Computed values

- ScHf5C6 (C2/m), (010) surface, film thickness 9.8 Å: r²SCAN mean density of states in a window of roughly ±0.2 eV centred on EF 0.349 states/eV per atom
- SrLa5In4 (P4/mmm), (110) surface, film thickness 11.0 Å: r2SCAN+D3(BJ)-ATM+SOC mean density of states in a window of roughly ±0.2 eV centred on EF 1.064 states/eV per atom
- Co5NiCu (R3m), (11-20) surface, film thickness 4.9 Å: r²SCAN mean density of states in a window of roughly ±0.2 eV centred on EF 0.774 states/eV per atom, spin polarisation in the vicinity of the Fermi level -59.87 %, maximum local spin moment 2.123 μB
- RuNi3Al4 (P4/mmm), (110) surface, film thickness 10.4 Å: HISS mean density of states in a window of roughly ±0.2 eV centred on EF 0.235 states/eV per atom
- Hf2V3Fe (P63/mmc), (10-10) surface, 13.3 Å film: HSE mean density of states in a window of roughly ±0.2 eV centred on EF 0.495 states/eV per atom
- RhPtCu2 (R3m): HSE12 mean density of states in a window of roughly ±0.2 eV centred on EF 0.542 states/eV per atom, mean Fermi speed 5.421 10⁵ m/s
- Ti4CuSi4 (C2/m), (010) surface, film thickness 7.2 Å: HSE mean density of states in a window of roughly ±0.2 eV centred on EF 0.624 states/eV per atom
- Cr4AuGeC2 (P-6m2), (11-20) surface, film thickness 5.8 Å: GGA-PBEsol mean density of states in a window of roughly ±0.2 eV centred on EF 0.888 states/eV per atom, spin polarisation in the vicinity of the Fermi level 9.54 %, maximum local spin moment 1.977 μB
- TaNbMoP3 (Amm2): HSE mean density of states in a window of roughly ±0.2 eV centred on EF 0.215 states/eV per atom
- LaTa2Ru3 (P4/mmm), (110) surface, film thickness 8.9 Å: GGA-PBEsol mean density of states in a window of roughly ±0.2 eV centred on EF 0.937 states/eV per atom
- TiTaSn, (001) thin film, about 7 Å thick, with antimony in place of the outermost tin: r²SCAN mean density of states in a window of roughly ±0.2 eV centred on EF 0.639 states/eV per atom
- NbMo (Fd-3m): HISS mean density of states in a window of roughly ±0.2 eV centred on EF 0.596 states/eV per atom, mean Fermi speed 7.995 10⁵ m/s
- InAl2 (P-3m1), (11-20) surface, film thickness 7.5 Å: DFT-LDA (remark: doubtful) mean density of states in a window of roughly ±0.2 eV centred on EF 0.424 states/eV per atom
- Fe2Pd8Ag, (100) thin film, ~13 Å thick, indexed on the ordered crystal's axes, outermost Fe replaced by Ru: OFR2 mean density of states in a window of roughly ±0.2 eV centred on EF 1.117 states/eV per atom, spin polarisation in the vicinity of the Fermi level -12.95 %, maximum local spin moment 3.283 μB
- NbRhNi2 (Pmmn), (001) surface, 4.6 Å film: DFT-LDA mean density of states in a window of roughly ±0.2 eV centred on EF 0.805 states/eV per atom
- ZrPdAg (P63/mmc), (10-10) surface, film thickness 12.3 Å: GGA-PBEsol mean density of states in a window of roughly ±0.2 eV centred on EF 0.771 states/eV per atom